[DFT (r2SCAN)] a-InGaO (In:Ga = 2:1), In atom (bonded to 5 O; 3.23 Å from the defect) at an O vacancy holding one H (charge -1; as H on metal; the missing O was bonded to 1 In and 2 Ga; nearest metals In at 1.5 Å, Ga at 2.1 Å, Ga at 2.1 Å, In at 3.2 Å and Ga at 3.4 Å) (remark: such values missed their lab check, which had only other elements; a learned potential made the glass; the structure isn't a minimum in HSE06; it may ionize in a larger cell; metals trap two of the electrons, and in HSE06 such forms are almost never as stable as charge +1): quadrupole coupling C_Q of ¹¹⁵In = -186 MHz, field-gradient asymmetry η = 0.73
[DFT (r2SCAN)] a-InGaO (In:Ga = 1:2), In atom (bonded to 5 O; 3.25 Å from the defect) at interstitial H (charge -1; as H on metal; nearest metals Ga at 1.7 Å, In at 1.9 Å, Ga at 3.1 Å, Ga at 3.2 Å and In at 3.2 Å) (remark: such values missed their lab check, which had only other elements; a learned potential made the glass; usually not the lowest form at this charge; includes a lasting rearrangement of the glass): quadrupole coupling C_Q of ¹¹⁵In = -142 MHz, field-gradient asymmetry η = 0.73